Calculations on H transfer to the surface (AlH(CH<sub>3</sub>)<sub>2</sub>* → Al(CH<sub>3</sub>)<sub>2</sub>* + H*) on the Al-terminated Al<sub>3</sub>Ta(110) slab with a preadsorbed I layer of 5.7 atoms nm⁻² (slab cell with a surface area of 1.4 nm²) with rev-vdW-DF2 (remark: this method puts whole depositions too far uphill; an adsorbed state may be short-lived) yield a reaction energy (each species adsorbed separately) of -0.45 eV.

With HSE06 (relaxed in HSE06), we obtain for amorphous gallium zinc oxide (Ga:Zn = 1:1 in atomic ratio) with interstitial chlorine (where at charge -1 it settles as chloride, Cl forming 2.34 Å and 2.34 Å bonds to Zn, Fermi level at the bottom of the conduction band, ½Cl<sub>2</sub> as the reference state) (remark: a learned potential made the glass; not checked against measurements; one site in one model) a formation energy (charge -1) of -1.15 eV.

With transition-state theory on HSE06-D3(BJ)//r2SCAN+rVV10, we obtain for the reaction Si2H5* → SiH2* + SiH3* (decomposition of an adsorbed fragment; the group's SiH3 moves to a surface Ge atom that is bonded to its site, and its Si atom bonds to a surface Ge atom that is bonded to its site) at neighbouring atoms of two dimers in one row (Ge-Si2H5 and Ge-H) on otherwise clean Ge(001)-(2×1) surface (in-plane supercell area 2.56 nm²) (remark: r2SCAN+rVV10 missed its lab check on barriers; a state with two lone dangling bonds may have a lower, spin-polarized form) a log10 of the rate constant of crossing the barrier in s⁻¹ (300 °C) of 8.2, a log10 of the rate constant of crossing the barrier in s⁻¹ (400 °C) of 8.9 and a log10 of the rate constant of crossing the barrier in s⁻¹ (500 °C) of 9.4.

With rev-vdW-DF2, we obtain for a cluster of 2 Mg atoms on the 2×1-reconstructed Si(100) surface with one H adsorbed on each dimer atom (unreacted on the surface) (remark: the same calculation in r2SCAN+rVV10 missed its lab check) an energy of the heaped or upright form less the flat-lying form of 0.11 eV.

With RPBE//r2SCAN+rVV10, we obtain for the etch step (*O)3Si(SH) + H2O(g) → (*O)2Si(OH)(SH) + *OH (H2O breaking the Si-O back bond) on OH-terminated SiO<sub>2</sub>(101) (α-cristobalite, single silanols, 4.9 OH nm⁻²) (A<sub>cell</sub> = 1.63 nm²) (remark: not checked against measurements) an adsorption energy before reaction (negative if bound) of -0.41 eV.

With ωB97M-V/SMD//B3LYP-D4, we obtain for the rupture by the aqueous HF<sub>2</sub>⁻ anion of the silicon-silicon bond in the Si(OSiH<sub>3</sub>)(SiH<sub>3</sub>)<sub>2</sub>-SiH<sub>3</sub> cluster used to model silicon covered by its native oxide (with 3 extra explicit water molecules and 1 M etchant, via an associative route) (remark: this method missed its lab check; the change with temperature is unreliable) a Gibbs energy barrier at 80 °C (largest rise from the reactants or any minimum reached first) of 84.2 kJ/mol and a log10 of the Eyring rate per bond in s⁻¹ (80 °C, 1 mol/L of etchant) of 0.4.

Calculations on Nb on Hf's site next to Sc on Hf's site in monoclinic HfO2 (space group P21/c) (charge +1, spin 1/2, about C1 symmetry, nucleus: Hf with 7 O at 2.03 to 2.23 Å, 2.15 Å from the atom with the most spin) with HSE (remark: the isotropic part lacks core polarization) yield a principal ¹⁷⁷Hf hyperfine value (smallest in size) of -17.1 MHz, a principal ¹⁷⁷Hf hyperfine value (middle in size) of -18.0 MHz and a principal ¹⁷⁷Hf hyperfine value (largest in size) of -19.7 MHz.

Calculations on *SiH<sub>4</sub> → *SiH<sub>3</sub> + *H on Ru(10-15) predosed with oxygen to 8.9 atoms nm⁻² (slab cell with a surface area of 1.35 nm²) with optB88-vdW//rev-vdW-DF2 (remark: the same calculation in rev-vdW-DF2 missed its lab check on clean surfaces' barriers; the layer rearranges into a higher form than its reference, and a lower one may exist; the search may have missed a lower arrangement of the layer; the saddle is mainly another motion than the bond's breaking) yield a reverse activation barrier from the separately adsorbed products of 0.77 eV and an energy of the transition state relative to the gas-phase reactant of -0.96 eV.